* non-crystalline Si0.38Ge0.31Se0.31: r2SCAN+rVV10 (remark: a learned potential made the glass; this method failed its lab check; its conductivities tend to be low) thermal conductivity (Allen-Feldman, 100 K) 0.213 W/mK, thermal conductivity (Allen-Feldman, 150 K) 0.239 W/mK, thermal conductivity (Allen-Feldman, 200 K) 0.251 W/mK, thermal conductivity (Allen-Feldman, 250 K) 0.258 W/mK, thermal conductivity (Allen-Feldman, 400 K) 0.266 W/mK, thermal conductivity (Allen-Feldman, 500 K) 0.268 W/mK
* amorphous As29Sb22Se30Te19: r2SCAN+rVV10 (remark: a learned potential made the glass; this method failed its lab check; its conductivities tend to be low) thermal conductivity (Allen-Feldman, 600 K) 0.147 W/mK
* amorphous Ta58Bi19Ti16Ba7 oxide: r2SCAN+rVV10 (remark: a learned potential made the glass; this method failed its lab check; its conductivities tend to be low) thermal conductivity (Allen-Feldman, 600 K) 0.764 W/mK
* non-crystalline Al0.53Ge0.36Sr0.11O1.62: r2SCAN+rVV10 (remark: a learned potential made the glass; this method failed its lab check; its conductivities tend to be low) thermal conductivity (Allen-Feldman, 100 K) 0.422 W/mK, thermal conductivity (Allen-Feldman, 150 K) 0.592 W/mK, thermal conductivity (Allen-Feldman, 200 K) 0.711 W/mK, thermal conductivity (Allen-Feldman, 250 K) 0.798 W/mK, thermal conductivity (Allen-Feldman, 400 K) 0.942 W/mK, thermal conductivity (Allen-Feldman, 500 K) 0.989 W/mK
* non-crystalline S0.51Ge0.49: r2SCAN+rVV10 (remark: a learned potential made the glass; this method failed its lab check; its conductivities tend to be low) thermal conductivity (Allen-Feldman, 600 K) 0.279 W/mK
* non-crystalline silicon yttrium oxynitride (Y/(Si+Y) = 0.28, N/(N+O) = 0.52): r2SCAN+rVV10 (remark: a learned potential made the glass; this method failed its lab check; its conductivities tend to be low) thermal conductivity (Allen-Feldman, 600 K) 1.10 W/mK
* non-crystalline Te0.6Ge0.32Se0.08: r2SCAN+rVV10 (remark: a learned potential made the glass; this method failed its lab check; its conductivities tend to be low) thermal conductivity (Allen-Feldman, 100 K) 0.125 W/mK, thermal conductivity (Allen-Feldman, 150 K) 0.130 W/mK, thermal conductivity (Allen-Feldman, 200 K) 0.132 W/mK, thermal conductivity (Allen-Feldman, 250 K) 0.133 W/mK, thermal conductivity (Allen-Feldman, 400 K) 0.134 W/mK, thermal conductivity (Allen-Feldman, 500 K) 0.134 W/mK
* non-crystalline Zr0.51Pb0.49O1.51: r2SCAN+rVV10 (remark: a learned potential made the glass; this method failed its lab check; its conductivities tend to be low) thermal conductivity (Allen-Feldman, 600 K) 0.600 W/mK
* non-crystalline Sn0.55Ga0.25Si0.2O1.88: r2SCAN+rVV10 (remark: a learned potential made the glass; this method failed its lab check; its conductivities tend to be low) thermal conductivity (Allen-Feldman, 600 K) 0.868 W/mK
* non-crystalline Ge0.41Se0.28S0.24Sb0.07: r2SCAN+rVV10 (remark: a learned potential made the glass; this method failed its lab check; its conductivities tend to be low) thermal conductivity (Allen-Feldman, 100 K) 0.173 W/mK, thermal conductivity (Allen-Feldman, 150 K) 0.188 W/mK, thermal conductivity (Allen-Feldman, 200 K) 0.194 W/mK, thermal conductivity (Allen-Feldman, 250 K) 0.198 W/mK, thermal conductivity (Allen-Feldman, 400 K) 0.202 W/mK, thermal conductivity (Allen-Feldman, 500 K) 0.203 W/mK
* non-crystalline Ge0.5Se0.24As0.17S0.09: r2SCAN+rVV10 (remark: a learned potential made the glass; this method failed its lab check; its conductivities tend to be low) thermal conductivity (Allen-Feldman, 600 K) 0.232 W/mK
* non-crystalline Ti0.82Bi0.18O1.91: r2SCAN+rVV10 (remark: a learned potential made the glass; this method failed its lab check; its conductivities tend to be low) thermal conductivity (Allen-Feldman, 600 K) 1.20 W/mK
* non-crystalline Se0.53S0.29Sb0.18: r2SCAN+rVV10 (remark: a learned potential made the glass; this method failed its lab check; its conductivities tend to be low) thermal conductivity (Allen-Feldman, 100 K) 0.125 W/mK, thermal conductivity (Allen-Feldman, 150 K) 0.130 W/mK, thermal conductivity (Allen-Feldman, 200 K) 0.133 W/mK, thermal conductivity (Allen-Feldman, 250 K) 0.134 W/mK, thermal conductivity (Allen-Feldman, 400 K) 0.135 W/mK, thermal conductivity (Allen-Feldman, 500 K) 0.135 W/mK
* non-crystalline La0.53Zr0.4Te0.07O1.73: r2SCAN+rVV10 (remark: a learned potential made the glass; this method failed its lab check; its conductivities tend to be low) thermal conductivity (Allen-Feldman, 100 K) 0.399 W/mK, thermal conductivity (Allen-Feldman, 150 K) 0.538 W/mK, thermal conductivity (Allen-Feldman, 200 K) 0.634 W/mK, thermal conductivity (Allen-Feldman, 250 K) 0.699 W/mK, thermal conductivity (Allen-Feldman, 400 K) 0.796 W/mK, thermal conductivity (Allen-Feldman, 500 K) 0.824 W/mK
* non-crystalline Al0.4Si0.3Y0.3O1.65: r2SCAN+rVV10 (remark: a learned potential made the glass; this method failed its lab check; its conductivities tend to be low) thermal conductivity (Allen-Feldman, 600 K) 1.06 W/mK
* non-crystalline Nb0.62Bi0.38O2.12: r2SCAN+rVV10 (remark: a learned potential made the glass; this method failed its lab check; its conductivities tend to be low) thermal conductivity (Allen-Feldman, 600 K) 0.774 W/mK
* non-crystalline Si0.64Zn0.23Zr0.13O1.77: r2SCAN+rVV10 (remark: a learned potential made the glass; this method failed its lab check; its conductivities tend to be low) thermal conductivity (Allen-Feldman, 600 K) 0.867 W/mK
* non-crystalline Si0.95Ti0.05Ox: r2SCAN+rVV10 (remark: a learned potential made the glass; the cells have voids; this method failed its lab check; its conductivities tend to be low) thermal conductivity (Allen-Feldman, 100 K) 0.469 W/mK, thermal conductivity (Allen-Feldman, 150 K) 0.651 W/mK, thermal conductivity (Allen-Feldman, 200 K) 0.776 W/mK, thermal conductivity (Allen-Feldman, 250 K) 0.867 W/mK, thermal conductivity (Allen-Feldman, 400 K) 1.03 W/mK, thermal conductivity (Allen-Feldman, 500 K) 1.09 W/mK
* amorphous Si92B8 oxynitride with 92% N: r2SCAN+rVV10 (remark: a learned potential made the glass; this method failed its lab check; its conductivities tend to be low) thermal conductivity (Allen-Feldman, 600 K) 1.83 W/mK
* non-crystalline hafnium aluminum oxynitride (Al/(Hf+Al) = 0.42, N/(N+O) = 0.35): r2SCAN+rVV10 (remark: a learned potential made the glass; this method failed its lab check; its conductivities tend to be low) thermal conductivity (Allen-Feldman, 600 K) 0.991 W/mK
* non-crystalline S0.49Ge0.3Sb0.21: r2SCAN+rVV10 (remark: a learned potential made the glass; this method failed its lab check; its conductivities tend to be low) thermal conductivity (Allen-Feldman, 600 K) 0.198 W/mK
* non-crystalline silicon aluminum calcium oxynitride (Al/(Si+Al+Ca) = 0.27, Ca/(Si+Al+Ca) = 0.11, N/(N+O) = 0.37): r2SCAN+rVV10 (remark: a learned potential made the glass; this method failed its lab check; its conductivities tend to be low) thermal conductivity (Allen-Feldman, 600 K) 1.37 W/mK
* non-crystalline Te0.45Sb0.25S0.25As0.05: r2SCAN+rVV10 (remark: a learned potential made the glass; this method failed its lab check; its conductivities tend to be low) thermal conductivity (Allen-Feldman, 600 K) 0.154 W/mK
* non-crystalline Se0.41Ge0.23Sb0.23Ga0.13: r2SCAN+rVV10 (remark: a learned potential made the glass; this method failed its lab check; its conductivities tend to be low) thermal conductivity (Allen-Feldman, 100 K) 0.161 W/mK, thermal conductivity (Allen-Feldman, 150 K) 0.171 W/mK, thermal conductivity (Allen-Feldman, 200 K) 0.176 W/mK, thermal conductivity (Allen-Feldman, 250 K) 0.178 W/mK, thermal conductivity (Allen-Feldman, 400 K) 0.180 W/mK, thermal conductivity (Allen-Feldman, 500 K) 0.181 W/mK